First-principles data

Task: estimate the r²SCAN+rVV10 result for brannerite-type MgV2O6.
Answer: highest phonon frequency 1092 cm-1, highest longitudinal phonon frequency at gamma 1092 cm-1, mean phonon frequency 424 cm-1, Debye temperature of the mean phonon frequency 814 K, widest phonon gap 117 cm-1 and zero point energy 78.9 meV/atom

Q: What does r²SCAN+rVV10 give for tetragonal Mg2SnSiAs4 (I-4)?
A: The highest phonon frequency is 401 cm-1, the highest longitudinal phonon frequency at gamma is 397 cm-1, the mean phonon frequency is 202 cm-1, the Debye temperature of the mean phonon frequency is 387 K, the widest phonon gap is 56 cm-1 and the zero point energy is 37.6 meV/atom.

Task: estimate the r²SCAN+rVV10 result for rhombohedral InS (R3m).
Answer: highest phonon frequency 279 cm-1, highest longitudinal phonon frequency at gamma 278 cm-1, mean phonon frequency 144 cm-1, Debye temperature of the mean phonon frequency 276 K, widest phonon gap 0 cm-1 and zero point energy 26.8 meV/atom

Q: What does DFT (r2SCAN) give for monoclinic CaLaMgAl2Si3O12(OH) (P2_1/m)?
A: The highest phonon frequency is 3318 cm-1, the highest longitudinal phonon frequency at gamma is 3318 cm-1, the mean phonon frequency is 527 cm-1, the Debye temperature of the mean phonon frequency is 1011 K, the widest phonon gap is 2169 cm-1 and the zero point energy is 98.1 meV/atom.